Relaxed structures from a DFT study of P substituting for Ir at the coincidence interface of IrAl(110) with O-terminated α-quartz SiO2(0001)

They can include metastable forms and reference structures, such as a clean host or a free molecule. Learned potentials proposed many of the starting structures, and made any amorphous part.

A periodic cell (Al63Ir62O72PSi30), relaxed in r2SCAN with the first 38 atoms held:
228
Lattice="0 8.4671 0 -14.9678 0 0 -0.5509 -0.9643 24.3807" pbc="T T T"
Al -13.237 5.798 0.03
Ir -11.654 3.869 0.143
Al -4.306 5.952 0.079
Ir -8.662 8.091 0.149
Ir -5.742 3.913 0.219
Ir -14.893 3.962 0.206
Ir -8.649 4.043 0.19
Ir -2.746 4.045 0.237
Ir -14.695 8.234 0.212
Ir -11.917 8.236 0.198
Ir -2.844 8.154 0.217
Ir -5.69 8.269 0.213
Si -12.215 1.579 21.498
Si -9.733 5.807 21.552
Si -14.733 5.739 21.717
Si -7.29 1.727 21.75
Si -2.18 1.705 21.793
Si -4.706 5.992 21.775
O -13.592 0.952 21.983
O -0.994 4.904 22.312
O -10.976 5.304 22.412
O -5.91 1.82 22.624
O -8.476 5.984 22.592
O -3.346 6.146 22.655
O -8.473 1.477 22.832
O -11.264 1.665 22.831
O -3.3 1.253 22.92
O -0.937 1.65 22.893
O -5.817 5.534 22.92
O -13.713 5.913 22.992
Al -14.182 0.908 23.604
Al -2.096 5.154 23.636
Al -4.886 0.878 23.799
Al -7.585 5.045 23.811
Al -10.874 5.057 24.145
Al -10.785 0.637 24.218
Al -1.925 0.715 24.338
Al -7.863 0.76 24.372
Al -13.235 3.767 2.091
Al -10.236 3.794 2.136
Al -10.262 8.016 2.076
Al -1.266 8.024 2.142
Ir -14.763 1.716 2.195
Ir -11.738 1.672 2.184
Ir -8.775 1.666 2.152
Ir -5.778 1.694 2.21
Ir -2.782 1.685 2.184
Al -7.262 3.806 2.174
Al -4.267 3.786 2.194
Al -1.296 3.82 2.226
Ir -14.74 5.909 2.182
Ir -11.759 5.903 2.158
Ir -8.779 5.919 2.183
Ir -5.782 5.918 2.193
Ir -2.765 5.943 2.234
Al -13.271 8.044 2.211
Al -7.263 8.013 2.169
Al -4.278 8.048 2.219
Al -13.245 1.697 4.243
Al -10.278 1.683 4.238
Al -7.273 1.686 4.246
Al -1.284 1.701 4.242
Al -13.262 5.917 4.24
Al -10.257 5.919 4.245
Al -7.286 5.926 4.246
Al -4.273 1.698 4.263
Ir -14.742 3.804 4.301
Ir -11.759 3.806 4.274
Ir -8.767 3.784 4.28
Ir -5.774 3.809 4.304
Ir -2.781 3.816 4.31
Al -4.278 5.932 4.254
Al -1.26 5.933 4.275
Ir -14.755 8.046 4.293
Ir -11.757 8.016 4.284
Ir -8.781 8.041 4.281
Ir -5.777 8.036 4.298
Ir -2.769 8.046 4.307
Ir -8.758 5.914 6.349
Ir -14.753 1.684 6.354
Ir -11.765 1.685 6.363
Ir -8.775 1.677 6.357
Ir -5.769 1.68 6.36
Ir -2.774 1.707 6.365
Al -13.273 3.806 6.419
Al -10.264 3.797 6.405
Al -7.253 3.806 6.41
Al -4.273 3.817 6.431
Al -1.265 3.815 6.428
Ir -14.74 5.936 6.383
Ir -11.772 5.903 6.374
Ir -5.77 5.935 6.364
Ir -2.774 5.929 6.367
Al -13.236 8.034 6.425
Al -10.295 8.031 6.418
Al -7.273 8.038 6.408
Al -4.256 8.049 6.422
Al -1.299 8.054 6.421
Ir -8.757 3.801 8.442
Al -10.221 5.926 8.435
Ir -8.773 8.034 8.439
Ir -14.744 8.106 8.421
Al -13.238 1.712 8.523
Al -10.283 1.67 8.51
Al -7.259 1.71 8.463
Al -4.25 1.704 8.495
Al -1.307 1.722 8.534
Ir -14.76 3.848 8.489
Ir -11.766 3.805 8.454
Ir -5.746 3.819 8.456
Ir -2.765 3.84 8.494
Al -7.232 5.908 8.521
Al -4.264 5.951 8.489
Al -1.287 5.974 8.493
Ir -11.786 8.024 8.521
Ir -5.778 8.05 8.463
Ir -2.771 8.081 8.474
Al -13.311 5.93 8.641
Ir -14.772 1.625 10.491
Ir -8.762 1.668 10.491
Ir -5.737 1.701 10.478
Ir -11.615 5.864 10.478
Ir -8.694 5.904 10.519
Al -7.285 -0.384 10.61
Ir -11.718 1.645 10.554
Ir -2.843 1.634 10.611
Al -10.249 3.779 10.622
Ir -5.723 5.915 10.559
Ir -2.758 6.19 10.574
Ir -13.829 7.392 10.825
Ir -1.276 3.887 10.938
Ir -4.138 3.896 11.039
Al -13.166 3.595 11.121
P -0.459 5.952 11.107
Al -10.21 7.898 11.107
Al -7.223 3.624 11.168
Al -4.467 7.999 11.283
Al -1.345 -0.174 11.425
Al -7.226 5.889 12.53
Al -9.979 1.672 12.576
Al -4.57 1.861 12.627
Al -12.563 5.881 12.638
Al -1.15 2.282 12.917
O -13.137 4.198 12.948
Al -2.563 5.124 12.876
O -10.371 -0.039 12.99
O -7.502 4.163 13.019
O -4.839 0.032 13.081
O -1.276 0.341 13.196
O -9.475 2.586 13.931
O -2.296 3.614 13.867
O -6.844 6.873 13.851
O -14.779 2.436 14.014
O -2.225 6.478 13.951
O -12.018 6.624 14.067
Si -5.805 -0.488 14.338
O -4.554 2.392 14.262
Si -8.401 3.697 14.342
Si -13.76 3.587 14.385
Si -11.073 7.87 14.39
Si -1.503 7.803 14.506
O -6.666 0.738 14.93
Si -3.536 3.397 14.942
O -9.153 5.017 14.888
O -11.915 0.621 15.013
O -14.478 4.866 15.05
O -4.249 4.824 15.201
O -12.578 3.091 15.383
O -15.145 7.355 15.356
O -9.89 7.464 15.414
O -2.33 0.334 15.481
O -7.367 3.199 15.478
O -4.883 7.369 15.516
Si -6.9 1.793 16.125
Si -14.603 6.037 16.147
Si -9.455 6.061 16.089
Si -12.056 1.759 16.15
O -2.824 2.852 16.268
Si -4.489 6.014 16.282
Si -2.235 1.403 16.681
O -10.621 2.009 16.848
O -13.179 6.32 16.848
O -5.543 2.009 16.982
O -10.653 5.513 17.026
O -8.125 6.297 16.965
O -8.072 1.26 17.099
O -0.726 1.633 17.149
O -3.131 6.288 17.086
O -13.102 1.276 17.291
O -0.657 5.54 17.31
O -5.623 5.582 17.342
Si -12.025 5.763 17.842
O -3.212 0.916 17.865
Si -9.484 1.442 17.853
Si -7.071 5.716 18.033
Si -2.024 5.776 18.13
Si -14.454 1.435 18.155
Si -4.681 1.477 18.24
O -9.886 0.002 18.46
O -7.517 4.256 18.549
O -12.446 4.353 18.512
O -5.449 0.226 18.87
O -2.531 4.429 18.874
O -14.761 0.113 19.035
O -11.827 6.843 19.023
O -9.333 2.473 19.089
O -14.358 2.704 19.148
O -1.833 6.915 19.249
O -4.509 2.682 19.302
O -7.019 6.682 19.336
Si -10.815 -0.548 19.669
Si -8.447 3.65 19.724
Si -13.303 3.774 19.756
Si -6.245 -0.552 20.015
Si -0.901 -0.503 20.033
Si -3.526 3.773 19.959
O -11.604 0.689 20.304
O -9.394 4.775 20.349
O -14.103 4.992 20.44
O -1.889 0.63 20.648
O -4.487 4.882 20.638
O -7.253 0.458 20.746
O -9.951 7.242 20.841
O -12.379 3.065 20.865
O -7.491 3.081 20.906
O -2.628 3.073 21.112
O -5.169 7.378 21.111
O -15.158 7.221 21.259

A periodic cell (Al63Ir62O72PSi30), relaxed in r2SCAN with the first 38 atoms held:
228
Lattice="0 8.4671 0 -14.9678 0 0 -0.5509 -0.9643 24.3807" pbc="T T T"
Al -13.237 5.798 0.03
Ir -11.654 3.869 0.143
Al -4.306 5.952 0.079
Ir -8.662 8.091 0.149
Ir -5.742 3.913 0.219
Ir -14.893 3.962 0.206
Ir -8.649 4.043 0.19
Ir -2.746 4.045 0.237
Ir -14.695 8.234 0.212
Ir -11.917 8.236 0.198
Ir -2.844 8.154 0.217
Ir -5.69 8.269 0.213
Si -12.215 1.579 21.498
Si -9.733 5.807 21.552
Si -14.733 5.739 21.717
Si -7.29 1.727 21.75
Si -2.18 1.705 21.793
Si -4.706 5.992 21.775
O -13.592 0.952 21.983
O -0.994 4.904 22.312
O -10.976 5.304 22.412
O -5.91 1.82 22.624
O -8.476 5.984 22.592
O -3.346 6.146 22.655
O -8.473 1.477 22.832
O -11.264 1.665 22.831
O -3.3 1.253 22.92
O -0.937 1.65 22.893
O -5.817 5.534 22.92
O -13.713 5.913 22.992
Al -14.182 0.908 23.604
Al -2.096 5.154 23.636
Al -4.886 0.878 23.799
Al -7.585 5.045 23.811
Al -10.874 5.057 24.145
Al -10.785 0.637 24.218
Al -1.925 0.715 24.338
Al -7.863 0.76 24.372
Ir -8.779 1.661 2.15
Al -13.244 3.762 2.088
Al -10.242 3.789 2.132
Al -10.268 8.012 2.073
Al -1.276 8.016 2.144
Ir -14.779 1.712 2.193
Ir -11.749 1.669 2.178
Ir -5.781 1.684 2.216
Ir -2.791 1.674 2.196
Al -7.261 3.799 2.177
Al -4.273 3.776 2.199
Al -1.309 3.811 2.228
Ir -14.754 5.904 2.183
Ir -11.768 5.901 2.154
Ir -8.783 5.913 2.181
Ir -5.784 5.911 2.201
Ir -2.778 5.934 2.244
Al -13.283 8.039 2.21
Al -7.263 8.005 2.17
Al -4.282 8.038 2.225
Al -13.266 1.688 4.24
Al -10.293 1.677 4.226
Al -7.278 1.676 4.248
Al -13.281 5.911 4.233
Al -10.268 5.914 4.233
Al -4.279 1.683 4.283
Al -1.3 1.686 4.257
Ir -14.761 3.787 4.296
Ir -11.773 3.802 4.264
Ir -8.779 3.776 4.274
Ir -5.779 3.792 4.313
Ir -2.795 3.795 4.326
Al -7.294 5.914 4.251
Al -4.287 5.913 4.276
Al -1.283 5.92 4.279
Ir -14.777 8.044 4.293
Ir -11.771 8.012 4.273
Ir -8.791 8.034 4.276
Ir -5.786 8.02 4.311
Ir -2.785 8.028 4.33
Ir -11.782 1.68 6.348
Ir -8.798 1.671 6.344
Ir -8.786 5.905 6.346
Ir -14.774 1.676 6.378
Ir -5.781 1.667 6.374
Ir -2.782 1.682 6.407
Al -13.276 3.799 6.388
Al -10.287 3.793 6.396
Al -7.277 3.79 6.401
Al -1.294 3.794 6.441
Ir -14.77 5.919 6.353
Ir -11.788 5.904 6.359
Ir -5.793 5.897 6.377
Ir -2.784 5.892 6.403
Al -13.269 8.029 6.402
Al -10.314 8.026 6.397
Al -7.291 8.019 6.406
Al -4.274 8.021 6.446
Al -1.314 8.027 6.448
Al -4.27 3.787 6.485
Al -7.312 1.681 8.431
Ir -11.785 3.794 8.449
Ir -8.787 3.804 8.437
Ir -14.763 3.857 8.434
Ir -14.747 8.025 8.437
Ir -8.817 8.031 8.423
Al -13.286 1.711 8.497
Al -10.304 1.673 8.495
Al -4.287 1.668 8.529
Ir -5.788 3.789 8.495
Al -10.293 5.928 8.454
Al -7.307 5.903 8.509
Al -4.301 5.914 8.499
Ir -11.81 8.049 8.486
Ir -5.822 8.01 8.461
Ir -2.796 8.025 8.511
Al -1.274 1.629 8.593
Ir -2.739 3.783 8.598
Al -13.311 5.915 8.56
Al -1.312 5.947 8.598
Ir -5.87 1.604 10.454
Ir -8.798 1.684 10.485
Ir -11.773 5.861 10.493
Ir -8.81 5.938 10.525
Ir -5.856 5.903 10.534
Al -7.383 -0.417 10.624
Ir -2.941 1.463 10.635
Ir -11.766 1.736 10.59
Al -10.258 3.829 10.62
Ir -2.878 5.978 10.584
Ir -14.912 5.667 10.716
Ir -0.684 2.865 10.763
Ir -4.331 3.797 10.854
Ir -13.556 7.897 10.921
P -13.979 1.517 11.134
Al -10.403 7.91 11.131
Al -7.237 3.626 11.172
Al -13.106 3.851 11.242
Al -1.225 -0.412 11.304
Al -4.447 7.871 11.288
Al -4.583 1.768 12.546
Al -7.317 5.901 12.541
Al -10 1.655 12.581
Al -1.853 5.263 12.66
Al -12.883 6.05 12.677
O -10.387 -0.054 13.01
O -7.54 4.165 13.018
O -4.871 -0.009 13.064
O -1.114 0.305 13.115
Al -1.098 2.181 13.062
O -13.075 4.247 13.092
O -2.151 3.714 13.618
O -9.5 2.577 13.931
O -1.942 6.462 13.943
O -6.896 6.879 13.864
O -14.735 2.443 14.149
O -4.405 2.482 14.092
O -12.145 6.711 14.073
Si -5.831 -0.497 14.331
Si -8.435 3.695 14.339
Si -11.128 7.889 14.404
Si -13.724 3.624 14.493
Si -1.321 7.833 14.48
Si -3.396 3.531 14.727
O -6.632 0.786 14.892
O -9.191 5.018 14.873
O -11.9 0.698 15.013
O -14.496 4.9 15.114
O -4.165 4.891 15.101
O -2.206 0.398 15.373
O -15.003 7.444 15.415
O -9.966 7.441 15.438
O -12.568 3.147 15.523
O -7.399 3.208 15.48
O -4.891 7.388 15.507
O -2.654 2.94 16.03
Si -6.897 1.808 16.111
Si -9.46 6.052 16.091
Si -12.031 1.777 16.206
Si -4.457 6.018 16.228
Si -14.545 6.09 16.201
Si -2.156 1.497 16.56
O -10.585 2.007 16.881
O -13.105 6.313 16.879
O -8.094 6.295 16.913
O -5.536 2.045 16.952
O -8.043 1.234 17.094
O -0.671 1.692 17.117
O -10.595 5.477 17.086
O -3.111 6.3 17.054
O -13.062 1.245 17.339
O -5.598 5.542 17.268
O -0.617 5.638 17.363
O -3.173 1.041 17.72
Si -9.443 1.434 17.871
Si -11.974 5.741 17.884
Si -7.032 5.727 17.985
Si -2.024 5.811 18.129
Si -14.44 1.435 18.157
Si -4.639 1.523 18.187
O -9.851 -0.001 18.486
O -12.422 4.336 18.539
O -7.485 4.29 18.561
O -5.336 0.251 18.864
O -2.51 4.445 18.858
O -14.796 0.107 19.009
O -9.274 2.475 19.093
O -11.788 6.826 19.06
O -14.345 2.69 19.167
O -4.48 2.712 19.264
O -6.956 6.736 19.254
O -1.896 6.94 19.265
Si -10.792 -0.542 19.689
Si -8.416 3.672 19.73
Si -13.298 3.768 19.773
Si -3.504 3.79 19.948
Si -6.19 -0.518 19.977
Si -0.92 -0.502 20.028
O -11.597 0.697 20.301
O -9.386 4.79 20.339
O -14.103 4.989 20.442
O -1.896 0.637 20.646
O -4.472 4.889 20.633
O -7.212 0.49 20.703
O -12.376 3.071 20.888
O -7.485 3.103 20.931
O -9.935 7.26 20.872
O -2.621 3.074 21.105
O -5.167 7.377 21.106
O -15.162 7.216 21.242

A periodic cell (Al63Ir62O72PSi30), relaxed in r2SCAN with the first 38 atoms held:
228
Lattice="0 8.4671 0 -14.9678 0 0 -0.5509 -0.9643 24.3807" pbc="T T T"
Al -13.237 5.798 0.03
Ir -11.654 3.869 0.143
Al -4.306 5.952 0.079
Ir -8.662 8.091 0.149
Ir -5.742 3.913 0.219
Ir -14.893 3.962 0.206
Ir -8.649 4.043 0.19
Ir -2.746 4.045 0.237
Ir -14.695 8.234 0.212
Ir -11.917 8.236 0.198
Ir -2.844 8.154 0.217
Ir -5.69 8.269 0.213
Si -12.215 1.579 21.498
Si -9.733 5.807 21.552
Si -14.733 5.739 21.717
Si -7.29 1.727 21.75
Si -2.18 1.705 21.793
Si -4.706 5.992 21.775
O -13.592 0.952 21.983
O -0.994 4.904 22.312
O -10.976 5.304 22.412
O -5.91 1.82 22.624
O -8.476 5.984 22.592
O -3.346 6.146 22.655
O -8.473 1.477 22.832
O -11.264 1.665 22.831
O -3.3 1.253 22.92
O -0.937 1.65 22.893
O -5.817 5.534 22.92
O -13.713 5.913 22.992
Al -14.182 0.908 23.604
Al -2.096 5.154 23.636
Al -4.886 0.878 23.799
Al -7.585 5.045 23.811
Al -10.874 5.057 24.145
Al -10.785 0.637 24.218
Al -1.925 0.715 24.338
Al -7.863 0.76 24.372
Al -13.242 3.764 2.093
Al -10.243 3.793 2.139
Al -10.269 8.015 2.072
Al -1.274 8.017 2.145
Ir -14.773 1.711 2.2
Ir -11.749 1.671 2.184
Ir -8.781 1.665 2.152
Ir -5.783 1.689 2.211
Ir -2.788 1.677 2.188
Al -7.269 3.802 2.175
Al -4.272 3.78 2.195
Al -1.301 3.813 2.228
Ir -14.749 5.905 2.191
Ir -11.769 5.9 2.159
Ir -8.788 5.917 2.186
Ir -5.786 5.913 2.195
Ir -2.77 5.935 2.24
Al -13.283 8.04 2.211
Al -7.262 8.009 2.164
Al -4.279 8.04 2.223
Al -13.264 1.695 4.245
Al -10.289 1.688 4.23
Al -7.278 1.683 4.246
Al -13.28 5.913 4.249
Al -10.273 5.916 4.245
Al -7.298 5.919 4.248
Al -4.28 1.683 4.268
Al -1.298 1.688 4.25
Ir -14.755 3.792 4.312
Ir -11.775 3.81 4.281
Ir -8.781 3.782 4.29
Ir -5.788 3.799 4.302
Ir -2.791 3.799 4.311
Al -4.284 5.922 4.26
Al -1.27 5.923 4.291
Ir -14.771 8.042 4.307
Ir -11.772 8.013 4.273
Ir -8.788 8.041 4.275
Ir -5.788 8.026 4.299
Ir -2.772 8.032 4.32
Ir -11.777 1.691 6.338
Ir -14.773 1.68 6.393
Ir -8.789 1.691 6.365
Ir -5.783 1.664 6.365
Ir -2.783 1.676 6.375
Al -13.277 3.812 6.439
Al -10.301 3.811 6.422
Al -7.271 3.8 6.416
Al -4.302 3.795 6.413
Al -1.281 3.803 6.43
Ir -14.758 5.914 6.408
Ir -11.794 5.922 6.378
Ir -8.782 5.911 6.363
Ir -5.794 5.917 6.36
Ir -2.786 5.906 6.373
Al -13.301 8.027 6.415
Al -10.274 8.036 6.36
Al -7.291 8.03 6.404
Al -4.267 8.026 6.421
Al -1.29 8.025 6.483
Ir -2.804 3.821 8.437
Al -10.302 5.958 8.443
Ir -8.81 8.049 8.447
Ir -5.815 8.02 8.449
Ir -11.775 8.111 8.377
Al -13.318 1.735 8.482
Al -10.296 1.706 8.502
Al -7.274 1.71 8.465
Al -4.266 1.68 8.509
Al -1.32 1.682 8.547
Ir -8.794 3.825 8.485
Ir -5.772 3.801 8.464
Ir -14.786 3.853 8.527
Ir -11.79 3.878 8.526
Al -7.281 5.905 8.514
Al -4.299 5.93 8.485
Ir -14.722 8.002 8.547
Ir -2.812 8.025 8.488
Al -1.313 5.953 8.574
Al -13.3 5.915 8.727
Ir -14.799 1.536 10.507
Ir -5.759 1.602 10.476
Ir -11.88 1.666 10.453
Ir -8.754 1.689 10.536
Ir -5.814 5.852 10.537
Ir -2.865 1.41 10.626
Al -10.28 3.634 10.612
Ir -8.863 5.984 10.559
Ir -2.881 6.01 10.576
Al -7.295 8.047 10.587
Ir -12.741 7.459 10.718
Ir -14.959 5.895 10.797
Ir -4.16 3.738 10.903
Ir -1.484 3.67 10.883
P -11.132 5.877 10.973
Al -10.267 -0.29 11.067
Al -13.601 3.619 11.113
Al -7.114 3.622 11.168
Al -4.509 7.862 11.343
Al -1.207 -0.432 11.398
Al -7.2 5.912 12.53
Al -4.523 1.782 12.6
Al -13.251 5.958 12.709
Al -9.41 1.502 12.781
Al -1.916 5.233 12.791
Al -1.04 2.194 12.869
O -13.07 4.136 12.9
O -10.322 -0.001 13.028
O -7.463 4.191 13.033
O -4.831 -0.005 13.113
O -1.122 0.305 13.148
O -2.156 3.738 13.814
O -12.219 6.729 13.878
O -6.905 6.935 13.858
O -14.742 2.446 14.047
O -2.049 6.503 13.996
O -9.246 2.508 14.121
O -4.412 2.456 14.165
Si -11.191 7.867 14.326
Si -5.824 -0.468 14.362
Si -13.69 3.582 14.359
Si -8.267 3.74 14.414
Si -1.374 7.857 14.513
Si -3.426 3.511 14.833
O -6.639 0.823 14.897
O -14.369 4.978 14.892
O -9.127 5.008 14.898
O -11.966 0.645 14.99
O -4.237 4.868 15.167
O -2.24 0.408 15.424
O -12.562 3.125 15.426
O -15.027 7.434 15.399
O -10.06 7.377 15.381
O -7.199 3.313 15.546
O -4.921 7.397 15.552
Si -6.838 1.847 16.137
Si -14.542 6.054 16.113
Si -9.473 6.051 16.088
Si -12.048 1.76 16.154
O -2.76 2.926 16.184
Si -4.483 6.023 16.268
Si -2.178 1.489 16.624
O -10.599 1.986 16.825
O -13.12 6.264 16.834
O -8.125 6.346 16.928
O -5.479 1.984 16.984
O -8.043 1.311 17.071
O -0.673 1.702 17.12
O -10.601 5.45 17.072
O -3.121 6.296 17.071
O -0.641 5.512 17.214
O -13.071 1.284 17.314
O -5.621 5.586 17.326
O -3.134 0.974 17.816
Si -9.455 1.456 17.84
Si -11.981 5.739 17.862
Si -7.071 5.752 18.002
Si -1.989 5.773 18.082
Si -14.436 1.462 18.154
Si -4.606 1.483 18.239
O -9.842 0.018 18.466
O -12.411 4.346 18.546
O -7.526 4.302 18.544
O -5.344 0.228 18.896
O -2.486 4.439 18.861
O -14.757 0.145 19.031
O -11.798 6.862 19.001
O -9.319 2.496 19.066
O -14.347 2.721 19.158
O -1.773 6.917 19.19
O -4.464 2.699 19.289
O -7.007 6.735 19.291
Si -10.79 -0.531 19.664
Si -8.438 3.668 19.719
Si -13.291 3.78 19.776
Si -3.488 3.792 19.949
Si -6.214 -0.53 20.001
Si -0.891 -0.495 20.022
O -11.592 0.701 20.297
O -9.398 4.78 20.348
O -14.095 5.003 20.439
O -1.897 0.619 20.649
O -4.458 4.896 20.627
O -7.233 0.482 20.717
O -9.945 7.247 20.843
O -12.377 3.072 20.889
O -7.493 3.086 20.903
O -2.604 3.077 21.106
O -5.18 7.375 21.121
O -15.158 7.219 21.248

A slab (Al63Ir62O72PSi30), relaxed in r2SCAN with the first 38 atoms held:
228
Lattice="0 8.4671 0 -14.9678 0 0 0 0 37.18" pbc="T T F"
Si -12.215 1.579 15.008
Si -9.733 5.807 15.061
Si -14.733 5.739 15.227
Si -7.29 1.727 15.259
Si -2.18 1.705 15.303
Si -4.706 5.992 15.285
O -13.592 0.952 15.493
O -0.994 4.904 15.822
O -10.976 5.304 15.922
O -5.91 1.82 16.134
O -8.476 5.984 16.102
O -3.346 6.146 16.165
O -8.473 1.477 16.342
O -11.264 1.665 16.34
O -3.3 1.253 16.43
O -0.937 1.65 16.403
O -5.817 5.534 16.43
O -13.713 5.913 16.502
Al -14.182 0.908 17.114
Al -2.096 5.154 17.146
Al -4.886 0.878 17.309
Al -7.585 5.045 17.321
Al -10.785 0.637 17.728
Al -10.874 5.057 17.655
Al -1.925 0.715 17.847
Al -7.863 0.76 17.882
Al -13.788 4.834 17.921
Ir -12.205 2.905 18.034
Al -4.857 4.988 17.969
Ir -9.213 7.127 18.039
Ir -6.293 2.949 18.109
Ir -0.476 2.998 18.096
Ir -9.199 3.079 18.081
Ir -3.297 3.081 18.127
Ir -3.395 7.19 18.108
Ir -12.468 7.272 18.088
Ir -6.241 7.305 18.103
Ir -0.278 7.27 18.103
O -8.784 2.973 6.511
O -6.067 7.25 6.507
O -11.346 7.257 6.537
O -13.935 2.913 6.642
O -3.563 3.066 6.63
O -1.344 7.315 6.619
O -7.071 6.497 7.524
O -9.66 2.235 7.65
O -4.601 2.242 7.553
O -12.168 6.412 7.641
O -2.256 6.446 7.628
O -14.804 2.132 7.755
Si -8.688 3.481 8.043
Si -11.259 7.684 8.095
Si -6.127 7.712 8.054
Si -13.854 3.381 8.188
Si -3.711 3.442 8.195
Si -1.344 7.667 8.198
O -6.771 0.628 8.507
O -9.306 4.865 8.521
O -11.969 0.525 8.657
O -14.513 4.741 8.693
O -4.418 4.783 8.689
O -2.047 0.505 8.78
O -7.415 3.144 8.978
O -9.949 7.378 8.989
O -12.577 3.053 9.115
O -4.96 7.341 9.105
O -0.105 7.288 9.157
O -2.578 3.048 9.275
Si -6.92 1.755 9.643
Si -9.422 6 9.657
Si -12.026 1.68 9.777
Si -14.517 5.912 9.8
Si -4.466 5.959 9.784
Si -2.069 1.648 9.911
O -10.556 1.953 10.391
O -5.512 2.024 10.401
O -13.032 6.183 10.366
O -3.008 6.2 10.44
O -7.987 6.259 10.365
O -0.607 1.876 10.55
O -8.007 1.25 10.722
O -10.492 5.499 10.761
O -13.047 1.21 10.947
O -0.541 5.465 11.011
O -5.503 5.551 10.958
O -3.103 1.196 11.081
Si -9.442 1.413 11.433
Si -11.933 5.7 11.454
Si -7 5.726 11.534
Si -4.587 1.52 11.631
Si -2.008 5.74 11.627
Si -14.471 1.468 11.662
O -9.863 8.438 12.016
O -12.389 4.293 12.09
O -7.5 4.296 12.091
O -5.232 0.209 12.312
O -2.57 4.408 12.35
O -14.931 0.133 12.443
O -9.312 2.474 12.642
O -11.839 6.824 12.608
O -14.357 2.68 12.724
O -1.951 6.912 12.733
O -4.5 2.67 12.765
O -6.983 6.782 12.764
Si -10.817 7.914 13.216
Si -8.434 3.673 13.255
Si -13.298 3.755 13.311
Si -6.139 7.972 13.447
Si -3.543 3.761 13.458
Si -0.983 7.945 13.507
O -11.603 0.708 13.804
O -9.402 4.804 13.839
O -14.092 4.987 13.961
O -7.147 0.54 14.161
O -1.942 0.607 14.168
O -4.498 4.861 14.16
O -12.374 3.077 14.431
O -9.95 7.266 14.4
O -7.509 3.117 14.464
O -2.629 3.065 14.604
O -5.148 7.373 14.591
O -0.207 7.199 14.696
Ir -9.321 0.691 20.05
Al -13.791 2.793 19.975
Al -10.785 2.818 20.02
Al -10.814 7.041 19.96
Al -1.826 7.045 20.029
Ir -12.289 0.699 20.071
Ir -6.333 0.716 20.112
Ir -3.342 0.709 20.085
Ir -0.355 0.742 20.085
Al -7.807 2.832 20.066
Al -4.824 2.809 20.087
Al -1.854 2.843 20.114
Ir -12.311 4.928 20.051
Ir -9.327 4.944 20.081
Ir -6.331 4.944 20.099
Ir -0.331 4.937 20.073
Ir -3.326 4.963 20.14
Al -7.811 7.035 20.059
Al -13.824 7.066 20.097
Al -4.831 7.069 20.113
Al -13.798 0.715 22.115
Al -10.823 0.699 22.117
Al -7.818 0.703 22.15
Al -1.847 0.715 22.129
Al -13.824 4.934 22.127
Al -10.805 4.938 22.131
Al -4.835 0.712 22.166
Ir -12.308 2.824 22.159
Ir -9.313 2.801 22.179
Ir -6.325 2.826 22.217
Ir -3.342 2.828 22.218
Ir -0.337 2.825 22.185
Al -7.837 4.942 22.153
Al -4.829 4.945 22.174
Al -1.822 4.947 22.173
Ir -12.305 7.035 22.169
Ir -6.331 7.048 22.209
Ir -9.328 7.056 22.185
Ir -3.328 7.056 22.217
Ir -0.347 7.061 22.178
Ir -12.299 0.69 24.24
Ir -0.335 0.703 24.221
Ir -9.324 0.688 24.276
Ir -6.323 0.697 24.292
Ir -3.338 0.699 24.276
Al -13.813 2.82 24.259
Al -10.81 2.813 24.26
Al -7.814 2.812 24.304
Al -1.856 2.827 24.314
Ir -12.319 4.921 24.264
Ir -9.319 4.922 24.28
Ir -6.33 4.935 24.297
Ir -3.319 4.94 24.316
Ir -0.343 4.931 24.284
Al -13.812 7.041 24.261
Al -10.833 7.038 24.295
Al -7.825 7.052 24.299
Al -4.828 7.054 24.32
Al -1.826 7.053 24.306
Al -4.805 2.824 24.351
Al -13.786 0.684 26.322
Ir -12.3 2.779 26.326
Ir -0.339 2.79 26.321
Ir -0.314 7.069 26.342
Al -10.81 0.675 26.415
Al -7.837 0.697 26.407
Al -1.847 0.71 26.355
Ir -9.328 2.802 26.373
Ir -6.333 2.822 26.388
Al -13.844 4.934 26.444
Al -10.849 4.921 26.39
Al -7.827 4.934 26.437
Al -4.822 4.938 26.406
Ir -12.336 7.044 26.37
Ir -9.337 7.033 26.378
Ir -6.343 7.06 26.386
Ir -3.31 7.082 26.378
Al -4.816 0.717 26.454
Ir -3.329 2.808 26.461
Al -1.788 4.917 26.574
Ir -0.315 0.744 28.352
Ir -12.359 4.822 28.449
Ir -12.339 0.642 28.472
Ir -9.377 0.691 28.521
Ir -6.329 0.651 28.461
Ir -3.203 0.745 28.508
Al -13.706 2.699 28.461
Ir -9.338 4.908 28.477
Ir -6.355 5.073 28.48
Ir -3.442 5.076 28.458
Al -10.898 6.933 28.542
Al -10.814 2.826 28.558
Al -7.771 2.767 28.563
Al -1.754 6.989 28.57
Al -7.871 7.122 28.57
Al -4.779 7.128 28.619
Ir -1.189 3.399 28.82
Ir -14.122 6.841 28.818
Ir -5.002 2.907 28.916
P -14.57 4.812 29.422
Al -3.165 3.449 30.31
Al -13.948 0.194 30.444
Al -10.885 0.626 30.436
Al -4.788 1.056 30.387
Al -1.504 1.381 30.401
Al -7.856 4.963 30.358
